Calculated properties

[ωB97M-V//r2SCAN+rVV10] XeF2 adsorbed on GaN(0001), with NH2 on three in four of the top Ga atoms and NH3 on the rest, coverage 0.95 per nm², reacted: split into Xe (unbound) and 2 × F (unbound), 2 Xe-F bonds opened (remark: not checked against measurements; the slab has an unscreened polarization field; other products may be lower): reactive adsorption energy from the gas (negative if exothermic) = -3.31 eV
[r2SCAN+rVV10] freestanding (100)-oriented monoclinic Hf₀.₅Zr₀.₅O₂ (P21/c) thin film with a thickness of 6 cation layers, Hf and Zr alternating plane by plane, 1 surface O swapped for 2 F apiece on each side of a cell of area 27 Å² (remark: not checked against measurements): surface stress along the cell's 5.21 Å edge (positive if tensile) = 0.72 N/m, surface stress perpendicular to the cell's 5.21 Å edge (positive if tensile) = 0.32 N/m, magnitude of the shear surface stress along the cell's 5.21 Å edge = 0.02 N/m
[r2SCAN+rVV10] H-Ge(111) surface with each top Ge atom singly terminated, etch step (*Ge)GeH3 + *Ge-H → *Ge + *Ge + GeH4(g) (GeH4 leaving, with a neighbour's H; once the site has reacted with 2 H2), simulation cell of 1.25 nm²: zero-point correction to the activation barrier = -0.08 eV
[DFT (r2SCAN)] ZrB₂ (space group P6/mmm), palladium diffusing interstitially: magnetic moment of Pd (in the lowest state) = 0 μB, relaxation volume (in the lowest state) = 27.7 Å³, shortest Pd-B distance (in the lowest state) = 2.07 Å, shortest Pd-Zr distance (in the lowest state) = 2.66 Å
[binary-encounter-Bethe (BEB) theory on G0W0 levels//ωB97X-D3(BJ)] gaseous iPrCpH, name: 1-isopropylcyclopentadiene (remark: not checked against measurements): total electron-impact ionization cross section at 10 eV = 0.389 Å², total electron-impact ionization cross section at 12 eV = 0.999 Å², total electron-impact ionization cross section at 15 eV = 3.16 Å², total electron-impact ionization cross section at 20 eV = 7.85 Å², total electron-impact ionization cross section at 30 eV = 14.7 Å², total electron-impact ionization cross section at 50 eV = 20.2 Å²
[TASK] substitutional N on the O site near the interface of Al₂SiO₅ on GaN(0001), depth 0.8 Å in the amorphous Al₂SiO₅ from interface 1 (Ga-polar (0001) GaN/a-Al₂SiO₅), site with 2 Al and 1 Ga neighbours (remark: one site in one model; not converged with the cell's size; the same calculation in HSE06 missed its lab check): effective correlation energy U (charge +2) = 1.77 eV, effective correlation energy U (charge +1) = -0.96 eV, effective correlation energy U (charge 0) = 1.55 eV
[HSE06 on r2SCAN geometries] amorphous multicomponent oxide with In, Ga and Zn cations in a mole ratio of 2:1:3, O atom (bonded to 2 In and 1 Ga; 1.49 Å from the defect) at interstitial H (charge +1; as a hydroxyl; nearest metals Zn at 2.4 Å, Zn at 2.5 Å, In at 2.5 Å, Ga at 2.7 Å and In at 2.7 Å) (remark: such values missed their lab check; a learned potential made the glass; includes a lasting rearrangement of the glass): quadrupole coupling C_Q of ¹⁷O = 2.53 MHz
[LC-ωPBE-D3(BJ)/SMD//B3LYP-D4 with no outer waters] aqueous conversion of [NbO(C2H3O2)(C2H4O2)(OH)2(H2O)] (distorted octahedral, singlet, ligand bound by 2 carboxyl O, protonated at carboxyl O) to [NbO(C2H3O2)(C2H4O2)(OH)2] (octahedral, singlet, ligand bound by 3 carboxyl O, protonated at carboxyl O), balanced by liquid water; ligand, in any protonation state: acetate (remark: not checked against measurements): standard Gibbs energy change at 25 °C = 1.9 kJ/mol
[rev-vdW-DF2] outward diffusion of O at the Ni/Si-terminated NiSi(010) surface, axes b < a < c, 1.7 O atoms/nm², from its most stable site up to 2.15 Å deep to that on the surface (remark: not checked against measurements; a whole plane shifted sideways, so it may depend on the slab's size; a lower route may have been missed; rough, as the saddle is mainly a motion of other atoms): zero-point correction to the barrier = -0.02 eV, rate prefactor (300 °C) = 7.9e+12 s⁻¹
[DFT (r2SCAN)] SiO₂ on biaxially strained Si₀.₇₅Ge₀.₂₅(001) (in-plane lattice constant of Si), Si dangling bond (backed by two Si and one Ge, a model of the Pb1 centre) with added NH2 near the interface, 1.0 Å from interface 1 on the Si₀.₇₅Ge₀.₂₅ side (remark: one site in one model; shallow levels aren't counted; a lower structure may be missing; the passivant also bonds to other atoms; its depth differs with its charge): stable charge across the gap of Si0.75Ge0.25 = 0.00 e
[ωB97M-V//ωB97X-D3(BJ)] gas-phase formation of Hf(CH₃O)₂(OH)₂ and CH₃OH from Hf(CH₃O)₃(OH) and H₂O by protonolysis (remark: this method missed its lab check on transition metals' reaction enthalpies): reaction enthalpy at 298 K = 7.4 kJ/mol, Gibbs energy of reaction at 100 °C and 1 bar = -3.2 kJ/mol, Gibbs energy of reaction at 200 °C and 1 bar = -7.0 kJ/mol, Gibbs energy of reaction at 300 °C and 1 bar = -11.0 kJ/mol, Gibbs energy of reaction at 400 °C and 1 bar = -15.2 kJ/mol
[r2SCAN+rVV10] La₂Si₂O₇ in non-crystalline form, reaction La-O + CH3OH → La-OCH3 + H-O of one molecule with one La-O bond, barrier top at a typical 2.64 Å bond, attacked La 8-fold coordinated by O, leaving O bound to 1 Si and 3 La at 94°, 98° and 113° to the bond (remark: a learned potential made the glass; other bonds change too): Bader charge of the attacked La = 2.23 e, Bader charge of the leaving O = -1.46 e, Bader charge of the molecule's O = -1.26 e, Bader charge of the transferred H = 0.63 e
[RPBE//rev-vdW-DF2] reaction Co(iPr-dad)2* → Co(CH3CH(CH3)NCHCNCH(CH3)CH3)(iPr-dad)* + H* on Si-terminated CoSi2(111) precovered with 16.1 Si per nm², 1.49 nm² cell, iPr-dad: 1,4-diisopropyl-1,4-diazabutadiene (remark: the barrier may be too high, as the path starts above the reactants' lowest state; the reactant is unbound in this method, so this means little): activation barrier from the adsorbed reactant = 1.27 eV
[r2SCAN+rVV10//rev-vdW-DF2] reaction AlCl* + H* → Al* + HCl* on Al/Cu-terminated θ-CuAl2(101) (remark: the same calculation in rev-vdW-DF2 missed its lab check): activation barrier from the separately adsorbed reactants = 1.95 eV
[DFT (r2SCAN)] Cl substituting for Co at the coincidence interface of B20 CoSi(001) with bcc Ta(110), substituting for Co on the interface plane, one solute atom per 1.15 nm², matched at 6:15 surface cells, rotated by 1°, Ta strained by 2.7% and -3.2% (remark: not checked against measurements; an idealized interface, with no sites tried inside the Ta; r2SCAN probably overstates its magnetism; the host has moments that may be an artifact; the interface was relaxed in a higher electronic state): segregation energy from a substitutional site in bulk CoSi (negative if bound) = -3.43 eV
[ωB97M-V/SMD//B3LYP-D4] third transition state in the aqueous cleavage of the In-O bond of In(OH)2(H2O)-OSi(OH)3 (a cluster model of a silicate of In) by F⁻, 3 further explicit waters, etchant at 1 mol/L, a path on which the metal first binds the new group; at this point: In-O breaks: In-O Wiberg bond order (bond to the leaving group) = 0.13
[r2SCAN+rVV10] amorphous SiO₂ with a surface OH concentration of 4.1 per nm², reaction O-H* + O-Ni(acac)* → (O)2Ni* + Hacac (later ligand exchange; following O-H* + Ni(acac)2 → O-Ni(acac)* + Hacac; the grafted Ni is bonded to one O, one OH and one Si of the surface), A = 1.45 nm² per surface cell (remark: not checked against measurements; a second program differs on some of this step's energies; a structure isn't fully relaxed; its electronic state is in doubt; one patch of a glass that a learned potential made): reaction energy (to the separated products) = 2.94 eV, desorption energy of the gaseous product = 2.14 eV
[RPBE + harmonic transition-state theory on rescaled rev-vdW-DF2 geometries and vibrations] N diffusion into the Si-terminated NbSi₂(101̄2) surface, N coverage 1.0 × 10¹⁴ cm⁻², on-surface → subsurface (to 2.15 Å depth), lowest-energy site for each (remark: not checked against measurements): log10 of the rate constant in s⁻¹ (200 °C) = -7.1, log10 of the rate constant in s⁻¹ (300 °C) = -3.5, log10 of the rate constant in s⁻¹ (400 °C) = -1.1
[r2SCAN+rVV10 with HSE06 band edges] ordered AlSb₀.₇₅As₀.₂₅ (space group P4̄3m), Ir_Al center, chemically ordered alloy: lowest stable charge = -1 e
[hybrid DFT (HSE06)] hafnon (HfSiO₄), Mn_Hf center, charge q = +1, electron spin 2, symmetry ≈ Cs (remark: the ground state is unsure): net spin on all the Hf atoms = -0.01 electrons, net spin on all the Mn atoms = 3.12 electrons, net spin on all the O atoms = 0.90 electrons, net spin on all the Si atoms = 0.00 electrons
[RPBE//rev-vdW-DF2] AlH(CH3) adsorbed on Al-terminated RuAl(100) precovered with 14.9 Al per nm², 1.07 nm² cell (remark: the same calculation in rev-vdW-DF2 missed its lab check on clean surfaces; the layer is metastable): formation energy (against Al(s) and CH4(g)) = 0.62 eV, change in adsorption energy from the clean surface (positive if weaker) = 0.08 eV
[HSE06-D3(BJ)//r2SCAN+rVV10 with a ωB97M-V cluster correction] otherwise H-terminated Si(001)-(2×1) with rebonded SB steps, reaction Ge2H6(g) → Ge2H5* + H* (dissociative adsorption) at the two atoms of the upper terrace's last dimer (bare Si and bare Si), A = 4.73 nm² per surface cell (remark: not checked against measurements): adsorption energy before reaction (negative if bound) = -0.49 eV, reaction energy (from the separated reactants to the product) = -2.74 eV
[r2SCAN ΔSCF on HSE06 geometries] a-Hf₀.₅Zr₀.₅O₂ on a-SiO₂, Hf atom (bonded to 6 O at 1.97 to 2.51 Å; 2.6 Å from the defect's centre; 0.7 Å into the amorphous Hf0.5Zr0.5O2 from the interface) at an O vacancy (charge +2; 2.7 Å into the amorphous Hf0.5Zr0.5O2 from the interface) in a stack (remark: atoms' shifts narrowly missed their lab check; one small model of the interface; includes a wider rearrangement of the stack; atoms move off their sites; the frozen core made Hf's shifts 21% too large in test molecules): core-level Hf 4f binding-energy shift (relative to the same atom without the defect) = 0.97 eV
[r2SCAN+rVV10] a single Mn adatom at a B step (with a triangular microfacet) of Ru(0001) (remark: this method missed its lab check on barriers; the program warned about an electronic state; the slab's magnetism may be an artefact): hopping barrier on the upper terrace = 0.154 eV, hopping barrier along the step's foot = 0.259 eV, barrier for descending the step by a hop, from its upper edge = 0.670 eV, Ehrlich-Schwoebel barrier by a hop (descent saddle less terrace saddle) = 0.662 eV, barrier for descending the step by exchange, from its upper edge = 0.951 eV, Ehrlich-Schwoebel barrier by exchange (descent saddle less terrace saddle) = 0.943 eV
[PBEsol on HSE06 geometries] A-La₂O₃, Zn_La center, charge +1, spin 1, about Cs symmetry, nucleus: La with 7 O at 2.34 to 2.77 Å, 2.76 Å from the atom with the most spin (remark: a lower, rearranged state exists): net spin on the atom (in its Voronoi cell) = -0.010 electrons
[hybrid DFT (HSE06)] interstitial O near the interface of SiO₂ on Si₀.₅Ge₀.₅(001) strained to Si, 2.4 Å from interface 1 in a-SiO₂, bonded to 2 Si for q = 0 and to 2 Si for q = -2 (remark: one site in one model; one charge is only metastable; the defect moves or rebonds away from this site; its depth differs with its charge; this method missed its lab check): transition level above valence band of Si0.5Ge0.5 (0/-1) = -0.09 eV, transition level below conduction band of Si0.5Ge0.5 (0/-1) = 0.83 eV, transition level above valence band of amorphous SiO2 (0/-1) = 4.26 eV, transition level below conduction band of amorphous SiO2 (0/-1) = 3.21 eV
[ωB97M-V/SMD//B3LYP-D4] the first transition state in the aqueous cleavage of the Si-O bond of Si-OH at a corner of the cube Si8O12, whose other corners bear H (a cluster model of SiO2) by acid hydrolysis with H3O⁺, 3 further explicit waters, etchant at 1 mol/L, associative path; at this point: Si-O forms and 2 H transfers: Si-O Wiberg bond order (bond to the leaving group) = 0.64, intrinsic atomic orbital charge on the central Si = 1.93 e, intrinsic atomic orbital charge on the leaving O = -0.73 e, Si-O Wiberg bond order (forming bond) = 0.21
[r2SCAN+rVV10] substrate-free HfO₂ film with a thickness of 6 cation layers, cut parallel to the (001) plane of the polar Pca21 crystal, polar axis c, 1×2 cell, with 2 × (OH⁻ added on the positive face and H⁺ added on the negative face), doped with 2 N for O and 1 O vacancy per 52 Å² cell, dopants in the outermost cation layer at the polarization's negative face (remark: not checked against measurements): mean change on doping in the bond vectors of cation layer 1 (counted from the polarization's positive face) = 0.00 Å, mean change on doping in the bond vectors of cation layer 2 (counted from the polarization's positive face) = 0.01 Å, mean change on doping in the bond vectors of cation layer 3 (counted from the polarization's positive face) = 0.02 Å, mean change on doping in the bond vectors of cation layer 4 (counted from the polarization's positive face) = 0.06 Å, mean change on doping in the bond vectors of cation layer 5 (counted from the polarization's positive face) = 0.27 Å, mean change on doping in the bond vectors of cation layer 6 (counted from the polarization's positive face) = 0.40 Å
[RPBE] normal Hf-O bond in the near-interface region of HfO₂ on Ge(001), 1.8 Å into the amorphous HfO2 from interface 1, the upper (001) face of Ge against HfO2, total charge 0, reaction: among the atoms of Hf-O + HF, a step that breaks O-Hf, O-Hf, O-Hf, O-Hf, Hf-O and O-H and forms O-Hf and O-H (remark: one path at one site in one model; not checked against measurements): reaction energy (final less initial state) = -0.39 eV
[PBEsol ΔSCF on r2SCAN+rVV10 geometries] bare W(110), C atom (bonded to O and W; one of 3 alike) of intact adsorbed W(CO)6, coverage 0.88 per nm² (remark: its lab check passed, but had no case like this; partly dissociated, with a bond stretched by over 18%; at best metastable, as a reacted form is lower): core-level C 1s binding energy (from the Fermi level, calibrated to one measured line) = 286.05 eV
[r2SCAN with half a core hole] amorphous In-Zn-O with In:Zn = 1:2, O atom (of a hydroxyl; neighbours Zn at 1.96 Å (which has 5 O), Zn at 2.02 Å (4 O), Zn at 2.03 Å (4 O); H at 0.968 Å; 0.97 Å from the defect) at interstitial H (charge +1; as a hydroxyl; nearest metals Zn at 2.5 Å, Zn at 2.6 Å, Zn at 2.6 Å, Zn at 2.7 Å and Zn at 2.9 Å) (remark: such values missed their lab check; a learned potential made the glass): shift of the onset of the O K-edge absorption (relative to the same atom without the defect) = 2.23 eV, shift of the centroid of the O K-edge absorption (relative to the same atom without the defect) = 1.23 eV
[hybrid DFT (HSE06)] MgO (space group Fm-3m), Ga on Mg's site next to N on O's site, charge -1, spin 1/2, about C4v symmetry, nucleus: Mg with 6 O at 1.97 to 2.12 Å, 4.46 Å from the atom with the most spin (remark: this charge is never the stable one; the isotropic part lacks core polarization): principal ²⁵Mg hyperfine value (smallest in size) = -9.20 MHz, principal ²⁵Mg hyperfine value (middle in size) = -9.20 MHz, principal ²⁵Mg hyperfine value (largest in size) = -10.5 MHz